Calculated properties

compound; system; method; remark; shortest distance from the molecule's H to the surface's Si [Å]; net Bader charge of the adsorbed molecule [e]
a-Si₃N₄ (4.3 NH₂/nm², 4.3 NH/nm²) after the reaction N-H* + MoF₆ → N-MoF₅* + HF; H2 adsorbed, 1.16 nm² cell; r2SCAN+rVV10; "one patch of a glass that a learned potential made; the precursor's own reaction is doubtful; the slab has a lower form"; 3.14; 0.00